Simulation summary

Task: estimate the PBE result for Li₃La (P4/mmm, #123) (remark: without LO-TO splitting).
Answer: top zone-centre optical mode 293 cm-1

Task: estimate the PBEsol result for Pb₂ScVO₆ (Amm2, #38) (using the Pb₂ScNbO₆ cell parameters).
Answer: bulk modulus B0 77 GPa

Q: What does PET-OMat-S (machine-learned potential) give for TiSi (titanium monosilicide) (Cmmm, #65)?
A: The atomic volume is 14.6 A^3/atom.

Task: estimate the HSE06@PBE result for MgI2 (R-3m).
Answer: calculated min. direct gap 4.628 eV